We ran PBE0-D3(BJ)//ωB97X-D3(BJ) on the gas-phase dissociative electron attachment e⁻ + As(vinyl) → As⁻ + C2H3 (remark: not checked against measurements) and found that its thermochemical onset at 0 K is 2.13 eV. We ran rev-vdW-DF2 on AlH(acac) adsorbed on Mo(110) (acac: acetylacetonate) (remark: some starts fell apart, so it may be short-lived) and found that its nearest surface Mo distance from adsorbate Al is 2.81 Å, its nearest surface Mo distance from adsorbate C is 2.26 Å, its nearest surface Mo distance from adsorbate H is 2.03 Å, its nearest surface Mo distance from adsorbate O is 2.14 Å, its length of the C–H bond in the adsorbed state is 1.16 Å and its d_max(C-C) within the adsorbate is 1.51 Å. We ran PBE0-D3(BJ)//ωB97X-D3(BJ) on the gas-phase ion-pair formation e⁻ + PH(OMe) → PH⁻ + OCH3⁺ (rearranged) + e⁻ (remark: not checked against measurements) and found that its thermochemical onset at 0 K is 9.61 eV. When one triplet O2 molecule in low-k organosilicate glass (SiCOH) with a 1:3 CH3:Si ratio (Si30C10O55H30 supercell) (at one cell's lowest site, centred 2.56 Å from the nearest atom of the undisturbed glass, closest contact O to H 2.65 Å) is calculated with PBE0-D3(BJ) on r2SCAN+rVV10 geometries (remark: not checked against measurements; the glass is a bond-switching model; the search can miss sites where the gas takes an electron or reacts), the binding energy of the dissolved species in the host (free gas as zero, negative if bound) is -0.19 eV. When a substitutional Y impurity at the Ti site (YTi) in anatase (TiO2) (charge +1, spin 1, about D2d symmetry, nucleus: Ti with 6 O at 1.83 to 2.14 Å, 2.14 Å from the atom with the most spin, mean of 4 alike) is calculated with r2SCAN on HSE06 geometries (remark: a lower, rearranged state exists), the quadrupole coupling constant eQV_zz/h for titanium-47 is 28.1 MHz and the spin-up minus spin-down electron count in the atom's Voronoi cell is -0.021 electrons. We ran HSE06 on r2SCAN+rVV10 geometries on a free-standing (001) slab of monoclinic (P21/c) Hf0.5Zr0.5O2 with 6 cation layers (Hf and Zr in alternate planes, with 1 × (O added as a peroxide) on each face per 27 Å² cell) (remark: this method missed its lab check; the k-mesh can miss a band edge) and found that its bulk-referenced ionization potential on the side with the higher vacuum level is 8.61 eV and its bulk-based ionization potential (IP) of the surface with lower E_vac is 8.27 eV. When the reaction SnCl4 → SnCl3* + Cl* on Ge(100)-(2×1) with two H per dimer, one on each dimer atom (1.28 nm² cell, gas at 10 Pa) is calculated with transition-state theory on HSE06-D3(BJ)//r2SCAN+rVV10 (remark: r2SCAN+rVV10 missed its lab check on sticking probabilities; a lower path may exist; with estimated vibrations), the common logarithm of the forward reaction rate coefficient (per second, from the adsorbed state) at 250 °C is -2.9. When RuCl2(CO)2(ads) on I-precovered Ru(0001) with an I areal density of 4.9 × 10^14 cm⁻² (1.02 nm² cell) is calculated with r2SCAN+rVV10//rev-vdW-DF2 (remark: the same calculation in rev-vdW-DF2 missed its lab check on clean surfaces; it binds differently on the clean surface), the E_ads − E_ads(clean surface), positive if weaker is 2.42 eV. We ran PBEsol on r2SCAN+rVV10 geometries on anatase-phase TiO2 in which 2 La and 1 W replace Ti atoms in a cell of 8 formula units (lowest arrangement found, stress-free, space group P1, the ideal anatase cell's axes a ≤ b) (remark: not checked against measurements; the anatase cell is probably only metastable; the anatase cell is partly reconstructed) and found that its ⟨Z*aa⟩ of W is 4.41 e, its average Born dynamical charge of W along b is 7.11 e, its Born effective charge along c averaged over all W ions is 5.47 e, its ⟨Z*aa⟩ of O is -2.65 e, its average Born dynamical charge of O along b is -2.81 e and its Born effective charge along c averaged over all O ions is -2.36 e. We ran r2SCAN+rVV10 on Pca2₁ Hf0.5Zr0.5O2 with 12.5% Bi on cation sites, compensated by vacancies on 3.12% of O sites (stress-free, one quasi-random Hf14Zr14Bi4O62 cell, single domain, axis 1 the long one and 3 along the polarization as counted from fluorite) (remark: not checked against measurements) and found that its piezo coefficient d33 is -3.4 pm/V, its piezo coefficient d31 is -4.2 pm/V, its piezo coefficient d32 is -3.8 pm/V, its piezo coefficient d15 is -9.8 pm/V, its piezo coefficient d24 is 8.2 pm/V and its thin-film piezoelectric coefficient d33,f along c, substrate-clamped is -5.85 pm/V. When the gas-phase dissociative electron attachment e⁻ + Ti(NH2)(NMe2)2 → Ti(NMe2)2⁻ + NH2 is calculated with B2GP-PLYP-D3(BJ)//ωB97X-D3(BJ) (remark: not checked against measurements; spin-contaminated), the thermochemical onset at 0 K is 3.96 eV. We ran r2SCAN+rVV10 on the reaction CH3* + H* → CH4(g) (recombinative desorption) at two neighbouring top atoms (Ga-CH3 and Ga-H) on Al0.25Ga0.75N(0001) surface with spectator H adatoms away from the reaction site (H on three top atoms in four, 1.04 nm² cell) (remark: one random arrangement of the alloy) and found that its d(C–H) at the TS (bond formed) is 1.35 Å, its TS bond length of the Ga–C bond that is cleaved is 2.18 Å, its TS bond length of the Ga–H bond that is cleaved is 1.96 Å and its lower bound on ν_imag at the transition state is 1050 cm⁻¹. We ran r2SCAN+rVV10 on tetrakis(dimethylamido)hafnium adsorbed on a full inhibitor layer of acetylacetone (enol) (bound by Hacac + OH* → C5H7O2* + H2O; 3.3 per nm²) on amorphous HfO2 with 6.7 OH per nm² (1.19 nm² cell) (remark: one patch of a glass that a learned potential made) and found that its shortest H–C distance between the molecule and an inhibitor (H in the molecule, C in the inhibitor) is 2.53 Å, its precursor Hf height relative to the top of the undisturbed layer (highest heavy atom) is 2.4 Å and its net charge of the adsorbed molecule by Bader charge analysis is -0.01 e. When atomic Cl adsorbed on Si-terminated Mo3Si(110) precovered with 3.0 C6H6 per nm² (2.03 nm² cell) is calculated with rev-vdW-DF2, the nearest surface Mo distance from adsorbate Cl is 2.47 Å. We ran r2SCAN+rVV10//rev-vdW-DF2 on the reaction Ti(CH3CH(CH3)O)3N* → Ti(CH3CH(CH3)O)3* + N* on N/Ti-terminated TiN(100) (remark: the same calculation in rev-vdW-DF2 missed its lab check; the saddle has no imaginary mode on a rigid slab) and found that its forward activation barrier from the adsorbed reactant is 2.80 eV. We ran rev-vdW-DF2//r2SCAN+rVV10 on the reaction O-ZnEt* + O3 → O-Zn(OOOEt)* (oxidant's insertion; following O-H* + ZnEt2 → O-ZnEt* + C2H6; the grafted Zn is bonded to one O and one OH of the surface) on hydroxylated wurtzite ZnO(0001) surface with a bridging OH density of 5.6 nm⁻² (1.08 nm² cell) (remark: not checked against measurements; an electron probably moves on adsorption; its electronic state is in doubt; one determinant describes ozone poorly; the polar slab has an unscreened field; the surface has already gained unpaired spins) and found that its activation barrier from the adsorbed state is 0.40 eV. We ran ωB97M-V//PBE0-D3(BJ) on gaseous VF3 and found that its ground-spin-state multiplicity is 3. When atomic C adsorbed on Si-terminated C49-TiSi2(021) (axes a < c < b) is calculated with rev-vdW-DF2 (remark: this method missed its lab check), the formation energy relative to CH4(g) and H2(g) is 1.26 eV. When surface decomposition of SiCl4* to SiCl3* + Cl* on the Si termination of tetragonal-phase MoSi2(112) is calculated with optB88-vdW//rev-vdW-DF2 (remark: not checked against measurements), the reaction energy at infinite separation of the adsorbed species is -1.46 eV. We ran PBEsol (partly with r2SCAN force constants) + T-matrix and Boltzmann transport on a substitutional Pt impurity at the Si site (PtSi) in zinc-blende GeSi in F-43m, no. 216 (ordered model, neutral, 1e20 defects/cm³) (remark: the same calculation in r2SCAN missed its lab check; may not be converged in the phonon mesh; rough, as its electronic state depends on the k-points; the real, disordered material conducts heat much less well; rough, as an atom is too loosely held to be harmonic; the force constants are rough) and found that its κph at 300 K for a 20 nm phonon-boundary scattering length is 6.30 W/m·K, its κph at 300 K for a 100 nm phonon-boundary scattering length is 10.9 W/m·K and its κph at 300 K for a 1000 nm phonon-boundary scattering length is 14.4 W/m·K. We ran RPBE on r2SCAN+rVV10 geometries on one Co atom on free-standing monolayer GaS with one S vacancy in the upper face (remark: the same calculation in r2SCAN+rVV10 missed its lab check) and found that its binding energy at the most stable site, relative to the free atom (positive = bound) is 4.30 eV, its transition-state energy relative to the isolated atom, for passage through the sheet is -1.30 eV, its energy at the most stable site relative to an adatom on the pristine sheet is -2.76 eV and its energy at the top of the pass-through path measured from the adatom state on the pristine monolayer is 0.24 eV. When a 5-atom Cu cluster on α-cristobalite SiO2(101) with 4.9 Cl per nm² (lowest form found, unreacted with the surface) is calculated with rev-vdW-DF2 (remark: the same calculation in r2SCAN+rVV10 missed its lab check; rests on an intact structure that is metastable against reacting with the surface), the dissociation energy for loss of one atom as an isolated adatom is 1.92 eV. We ran DFT (r2SCAN) on an O atom (bonded to 3 Ga; 3.73 Å from the defect) at an O vacancy (charge +2; the missing O was bonded to 1 In and 2 Ga; nearest metals Ga at 2.2 Å, In at 2.3 Å, Ga at 2.4 Å, Ga at 3.4 Å and Zn at 3.5 Å) in a-In–Ga–Zn–O with cation ratio In:Ga:Zn = 2:3:1 (remark: such values missed their lab check; a learned potential made the glass) and found that its electric quadrupole coupling constant C_Q of the O-17 nucleus is 4.89 MHz and its quadrupolar asymmetry parameter ηQ is 0.33. We ran r2SCAN+rVV10 on the etch step (*N)2(*NH)Si(OH) + H2O(g) → (*N)2Si(OH)2···*NH2 (H2O adding across the Si-N back bond (to *NH)) on β-Si3N4(0001) with 6.0 × 10¹⁴ NH2/cm² and 6.0 × 10¹⁴ NH/cm² (1.50 nm² cell) (remark: charges from the smooth valence density) and found that its summed Bader partial charge of the atoms supplied by the gas (transition state) is -0.20 e and its q_Bader summed over the atoms from the gas (adsorbed product state) is -0.34 e.